Calculations on Y₂CuZnAs₂O₂ (space group P4̄m2, #115) with DFT (r2SCAN) yield a lattice constant a of 3.864 Å and a lattice constant c of 9.001 Å. With DFT (r2SCAN), we obtain for a neutral Ar interstitial in Zr6MnS2 (space group P31m) (27-atom cell, from the pure elements) (remark: doubtful: it includes the strain energy of another functional's geometry) a defect formation energy of 7.84 eV. With DFT (r2SCAN), we obtain for Ga_Pb (site 2 of 3) in Pb₆CdTe₇ (space group I4/mmm, #139) (1-in-12 replacement) a substitution energy of 1.14 eV. With PET-OMat-S (machine-learned potential), we obtain for K₂Rh₂Se₃S (space group Cm, #8) an energy of formation of -0.72 eV per atom. Calculations on a (1 1 0)-oriented Mn₄Co₃Ni surface (space group P4/mmm, #123) (8.0 Å thick film) with r²SCAN+rVV10 (remark: doubtful: it includes the strain energy of another functional's geometry) yield a surface energy of 2.66 J/m². Calculations on a film, in (010) orientation, of TiPd (thickness t ≈ 11 Å (ordered-cell indices), Ni substitution at the outermost Pd sites) with DFT (r2SCAN) yield a work function of 4.07 eV. With DFT (PBEsol), we obtain for vanadium substituting for tantalum (12-fold site) in Ta₃B₄ (space group Immm, #71) (1-in-15 replacement) a substitution energy of 0.26 eV. With hybrid DFT (HSE06), we obtain for Ag_Pt (next to 12 Pt) in MoPt₄ (space group I4/mmm, #139) (12.5% Ag-doped) a density of states within about 0.4 eV of the Fermi level of 0.629 states/eV per atom. With TM, we obtain for cubic strontium titanate (space group Pm3̄m, #221) a theoretical widest gap near the Fermi level of 1.954 eV and a theoretical gap between filled and empty levels of 1.954 eV. When it is measured, the band gap is 3.2 eV (298 K). Calculations on V_Pd[0] in MnPdO₄ (space group P2₁/c, #14) (36-atom supercell, elemental reference states) with DFT (PBEsol) (remark: doubtful: it relaxed to a cell whose proportions differ from the given one's by over 8%) yield a defect formation energy of 3.36 eV. Calculations on tricalcium aluminate (space group I4/mmm, #139) with DFT (LDA) yield a theoretical smallest direct gap of 2.624 eV. Calculations on V_In[0] in PdAu₂In (space group I4̄m2, #119) (32-atom supercell, elemental reference states) with hybrid DFT (HSE06) (remark: doubtful: it includes the strain energy of another functional's geometry) yield a defect formation energy of 1.63 eV. With optB88-vdW+U+SOC, we obtain for Er_Al in Rh2O3(II)-type alumina (1-in-16 replacement) (remark: doubtful) a theoretical widest gap near the Fermi level of 4.538 eV. Experiment gives undoped Al2O3 (hR10, R-3c) a band gap of 8.7 eV (ceramic, >99% purity). Calculations on a (1 1 0)-oriented vanadium nitride surface (space group I4₁md, #109) (7.5 Å thick film) with HISS yield an electron affinity of 2.55 eV. With SevenNet-0 (machine-learned potential), we obtain for Ce₄TeSe₃F₄ (space group I4mm, #107) a volume of 20.9 Å³ per atom. With PET-MAD-S 1.6 (machine-learned potential), we obtain for Cd3Hg4STe6 (space group Cm) a shear modulus (Hill average) of 12.99 GPa, a Young's modulus (Hill average) of 35.20 GPa, a Poisson's ratio (Hill average) of 0.355, a longitudinal speed of sound in a polycrystal of 2.915 km/s, a transverse speed of sound in a polycrystal of 1.383 km/s and an elastic Debye temperature of 143.2 K.